{"formula": "As substituting for one Ir atom 4.6 Å beneath the stepped Ir(211) surface", "xc": "rev-vdW-DF2", "remark": "this method missed its lab check on pure metals", "substitution energy of As for Ir (As referenced to gas-phase AsH₃ minus 3/2 H₂, Ir to solid Ir) [eV]": 0.76}
{"formula": "H abstraction from CH₃CH₂OH* to give CH₂CH₂OH* and H* on Ru(0001) bearing 1.3 PhEt per nm²", "case": "1.59 nm² cell, PhEt: ethylbenzene", "xc": "RPBE//rev-vdW-DF2", "remark": "any barrier to entering the layer is left out", "Ea,app (from the gas-phase reactant) [eV]": 1.54}
{"formula": "amorphous SiO₂ with 4.1 OH/nm²", "case": "reaction [C4H9O3P]H* + MoOCl4 → [C4H9O3P]MoOCl3* + HCl at a full inhibitor layer of butylphosphonic acid (bound by BuPO3H2 + OH* → PC4H10O3* + H2O; 3.4 per nm²), supercell area of 1.45 nm²", "xc": "HSE06-D3(BJ)//r²SCAN+rVV10", "remark": "not checked against measurements; an unconfirmed saddle; one patch of a glass that a learned potential made; the slab has a lower form", "ETS − E(separated reactants) [eV]": 0.21, "activation barrier from the adsorbed state [eV]": 1.17}
{"formula": "amorphous Ta2O5 with 4.7 OH per nm², carrying the product of O-H* + Ru(tmm)(CO)3 → O-Ru(CO)3(tmm·H)*", "case": "reaction Ru(CO)3(tmm·H)* + H2 → RuH(CO)3(tmm·H)* + H* (with that H on an atom that held the fragment, and then RuC7H8O3 leaves to the gas), 1.27 nm² cell, gas at 10 Pa", "xc": "transition-state theory on rev-vdW-DF2//r²SCAN+rVV10", "remark": "not checked against measurements; an upper limit; one patch of a glass that a learned potential made; the slab has a lower form", "log10 of net reaction events per site per second at 150 °C, disregarding competing reactions": -6.6, "log10 of net reaction events per site per second at 250 °C, disregarding competing reactions": -4.6, "log10 of net reaction events per site per second at 350 °C, disregarding competing reactions": -3.3, "log10 of net reaction events per site per second at 450 °C, disregarding competing reactions": -2.3}
{"formula": "2H-WS2 (P63/mmc) with As on 1.56% of the S sites (5.7×10²⁰ cm⁻³)", "case": "bulk layered crystal, periodic array of neutral dopants, at the undoped r2SCAN+rVV10 lattice, no spin-orbit coupling", "xc": "TASK on r²SCAN+rVV10 geometries", "remark": "the same calculation in HSE06 missed its lab check", "calculated energy gap change of the dopant-free host with an equal number of holes in a homogeneous neutralizing background [eV]": 0.004, "hole effective mass from the plasma frequency (undoped host in jellium, same p) [m_0]": 0.740, "unscreened plasmon energy of the undoped host at matched hole density in a homogeneous neutralizing background [eV]": 1.03}
{"formula": "beta-Si3N4", "sg": "P63/m", "case": "Pt on Si's site, net spin 0 μB at charge -2 and 1 μB at charge -3", "xc": "HISS", "remark": "the spin is unsure; such values missed their lab check", "Eem for electron capture at q = -2 (vertical, if radiative) [eV]": 1.18, "vertical optical ionization energy, electron to the conduction band, initial charge state -3 [eV]": 3.63, "Eem for hole capture at q = -3 (vertical, if radiative) [eV]": 3.00, "vertical photoionization energy for hole emission from charge state -2 [eV]": 5.44}
{"formula": "wurtzite AlN", "sg": "P63mc", "case": "N on Al's site, charge -3, spin 1/2, about C1 symmetry, nucleus: Al with 4 N at 1.83 to 1.90 Å, 3.64 Å from the atom with the most spin", "xc": "r²SCAN on HSE06 geometries", "²⁷Al nuclear quadrupole coupling constant (NQCC) [MHz]": -3.81, "N↑ − N↓ in the atom's Voronoi cell [electrons]": 0.003}
{"formula": "ceria (CeO₂)", "sg": "#225", "case": "Zn at the Ce position (ZnCe), each chemical potential set to the energy per atom of the pure element", "xc": "rev-vdW-DF2 with HSE06 band edges", "remark": "not checked against measurements", "formation energy with the Fermi level at midgap [eV]": 9.62, "equilibrium charge state for a mid-gap Fermi level [e]": -2}
{"formula": "reaction Ti(CH3CH(CH3)OH)(CH3CH(CH3)O)3(NH2)* → Ti(CH3CH(CH3)O)3(NH2)* + CH3CH(CH3)OH* on N/Ti-terminated TiN(100)", "xc": "harmonic transition-state theory on RPBE//rev-vdW-DF2", "log10(k1/s⁻¹), forward step, T = 200 °C": 8.5, "log10(k1/s⁻¹), forward step, T = 300 °C": 9.5, "log10(k1/s⁻¹), forward step, T = 400 °C": 10.1, "300 °C reverse rate constant per site at unit coverages, log10(k/s⁻¹)": 5.6}
{"formula": "Si(100)-(2×1):H with one H bonded to each Si of every dimer", "case": "band of the bend of SiH bonded to three Si (8 modes per cell) at the reacting site before the step Si-H* + SiCl4 → Si-SiCl3* + HCl, simulation cell of 1.2 nm²", "xc": "r²SCAN+rVV10", "intensity-weighted ⟨ν̃_harm⟩ [cm^-1]": 616, "harmonic vibrational frequency upon H-to-D isotopic substitution [cm^-1]": 456}
{"formula": "HCl adsorbed on bare β-Ga2O3(010)", "case": "coverage 0.73 per nm², intact", "xc": "ωB97M-V//r²SCAN+rVV10", "remark": "not checked against measurements; the surface is metastable, as it has a lower form; at best metastable, as a reacted form is lower in r2SCAN+rVV10", "E_slab+ads − E_slab − E_ads,free [eV]": -0.35}
{"formula": "the gas-phase dissociation SiCl3(OtBu) → SiCl3 + OtBu", "xc": "B2GP-PLYP-D3(BJ)//ωB97X-D3(BJ)", "remark": "not checked against measurements", "BDE at 0 K [eV]": 5.13}
{"formula": "a-In-Ga-O (cation ratio In:Ga = 1:1)", "case": "O atom (of a hydroxyl; neighbours In at 2.23 Å (which has 5 O), In at 2.27 Å (6 O), In at 2.43 Å (6 O); H at 0.980 Å; 0.98 Å from the defect) at an O vacancy holding two H (charge +2; as one H on metal and a hydroxyl; the missing O was bonded to 2 In and 1 Ga; nearest metals Ga at 1.9 Å, In at 2.3 Å, In at 2.3 Å, Ga at 3.6 Å and In at 3.7 Å)", "xc": "r²SCAN ΔSCF", "remark": "a learned potential made the glass; without the cell's charged background, about 0.2 eV higher per unit of positive charge", "ΔBE(O 1s) relative to the O mean in the defect-free film [eV]": 1.47}
{"formula": "C40 TaSi2(0001) / 7 atomic planes of N-terminated rock-salt TiN(111) / C40 TaSi2(0001) junction", "case": "films in order from the bottom, supercell of 3/7/3 surface cells, strained ≤ 3% to match, close-packed rows of each film at 17° then 17° to those of the film below", "xc": "r2SCAN meta-GGA", "remark": "this method missed its lab check; an idealized interface", "Wad between TiN and the overlying TaSi₂ [J/m2]": 2.74}
{"formula": "orthorhombic TiSi₂", "sg": "#70", "case": "carbon atoms randomly occupying silicon lattice sites, Si-site fraction 9%, overall site fraction 6.2/100, no phonons, direction-averaged", "xc": "PBEsol + Kubo-Greenwood", "remark": "not checked against measurements", "ρ0 [micro-ohm cm]": 58.9, "residual electrical resistivity normalized by defect concentration [μΩ cm per % of sites]": 9.5}
{"formula": "InGaZnO₄ in a low-density amorphous state at 4.75 g/cm³", "case": "O atom (bonded to 3 In; 2.62 Å from the defect) at an O vacancy (charge +2; the missing O was bonded to 2 In and 1 Ga; nearest metals Ga at 2.0 Å, In at 2.4 Å, Zn at 2.8 Å, Ga at 2.8 Å and In at 2.8 Å)", "xc": "r2SCAN meta-GGA", "remark": "such values missed their lab check; a learned potential made the glass; includes a lasting rearrangement of the glass", "¹⁷O QCC (C_Q) [MHz]": 6.03, "EFG tensor asymmetry": 0.42}
{"formula": "hydroxylated monoclinic ZrO₂(-111) with 4.5 bridging OH nm⁻²", "case": "reaction [C2H3O2]* + Ru(tmm)(CO)3 → [C2H3O2]Ru(tmm)(CO)2* + CO (Ru(tmm)(CO)3 = tricarbonyl(trimethylenemethane)ruthenium) at a full inhibitor layer of acetic acid (bound by AcOH + OH* → C2H3O2* + H2O; 4.5 per nm²), cell footprint 1.33 nm², gas pressure set to 10 Pa", "xc": "transition-state theory on r²SCAN+rVV10", "remark": "not checked against measurements; with estimated vibrations", "Arrhenius activation energy for reaction from the adsorbed state (250 °C) [eV]": 2.16, "log10 of the frequency factor for reaction of the adsorbed molecule in s⁻¹ at 250 °C": 13.1, "log10 of the rate constant from the adsorbed state in s⁻¹ at 250 °C": -7.7, "log kb (base 10, backward reaction, s⁻¹) at 250 °C": 9.1, "EA (Arrhenius) for volatile product desorption at 250 °C [eV]": 0.38, "log10(A_des / s⁻¹) for the gaseous product at 250 °C": 14.2}
{"formula": "the gas-phase dissociative electron attachment e⁻ + RhF(CO)3 → RhF(CO)2⁻ + CO", "xc": "B2GP-PLYP-D3(BJ)//ωB97X-D3(BJ)", "remark": "not checked against measurements", "thermochemical threshold Eth(0 K) [eV]": -0.93}
{"formula": "A-type La₂O₃", "case": "Si interstitial defect (Siᵢ)", "xc": "r²SCAN with HSE06 band edges", "remark": "a lower state may be missing", "ZPL position for hole capture by a center of charge 0 [eV]": 3.80, "Franck–Condon shift for hole capture at charge 0 [eV]": 0.83, "mean phonon energy ħω for hole capture at q = 0 [meV]": 56, "classical barrier height Eb for nonradiative h⁺ capture at q = 0 [eV]": 2.66, "luminescence band width at room temperature for capture of a hole by the defect with charge 0 [eV]": 0.57}
{"formula": "gas-phase oxidative addition of CH₃OH to Rh(acac)(CO) to give RhH(CH₃O)(acac)(CO)", "case": "acac: acetylacetonate", "xc": "transition-state theory with Eckart tunneling on r²SCAN-D4//ωB97X-D3(BJ)", "remark": "the same calculation in ωB97M-V missed its lab check on rates; may be far slower at low pressure", "log10(k∞/cm³ molecule⁻¹ s⁻¹) at 100 °C": -11.9, "log10(k∞/cm³ molecule⁻¹ s⁻¹) at 200 °C": -12.5, "log10(k∞/cm³ molecule⁻¹ s⁻¹) at 300 °C": -12.8, "log10(k∞/cm³ molecule⁻¹ s⁻¹) at 400 °C": -13.1}
{"formula": "gaseous AlFCl2", "xc": "RPBE//r²SCAN+rVV10", "remark": "only r2SCAN+rVV10 has a lab check's verdict", "energy change on forming the dimer from two monomers, per dimer [eV]": -1.43}
{"formula": "gas-phase dissociative ionization e⁻ + ZnEt(NHMe) → ZnEt⁺ + NHMe + 2 e⁻", "xc": "PBE0-D3(BJ)//ωB97X-D3(BJ)", "remark": "not checked against measurements", "thermochemical threshold Eth(0 K) [eV]": 10.00}
{"formula": "tetragonal perovskite BaTiO₃", "case": "Mo interstitial defect (Moᵢ)", "xc": "r²SCAN with HSE06 band edges", "remark": "the perfect host is probably unstable at 0 K; a lower state may be missing; an unsure finite-size correction", "ZPL position for electron capture by a center of charge +6 [eV]": 1.72, "lattice reorganization energy λ (e⁻ capture, initial q = +6) [eV]": 0.94, "avg. phonon energy (e⁻ capture at q = +6) [meV]": 72, "lower-bound Huang-Rhys factor for capture of an electron by the defect with charge +6": 13.0, "classical barrier for nonradiative electron capture in the +6 charge state [eV]": 0.16, "full width at half maximum of the emission band at room temperature for electron capture at charge +6 [eV]": 0.65}
{"formula": "amorphous HfO₂ with 6.7 OH/nm²", "case": "reaction Hf(NEtMe)4 → HfC12H32N4(H)* (in which the surface's O-H bond parts, with what it took from the surface in brackets; Hf(NEtMe)4 = tetrakis(ethylmethylamido)hafnium) at a full inhibitor layer of aniline (bound by aniline + OH* → C6H6N* + H2O; 4.2 per nm²), less one molecule per cell,, cell footprint 1.19 nm², gas pressure set to 10 Pa", "xc": "transition-state theory on ωB97M-V//r²SCAN+rVV10", "remark": "not checked against measurements; crowded by its periodic images; one patch of a glass that a learned potential made; the product can fall back, so it assumes a further step that takes 1 s; with estimated vibrations", "log10 of net reaction events per site per second at 150 °C, disregarding competing reactions": -3.7, "log10 of net reaction events per site per second at 250 °C, disregarding competing reactions": -6.9, "log10 of net reaction events per site per second at 350 °C, disregarding competing reactions": -9.0}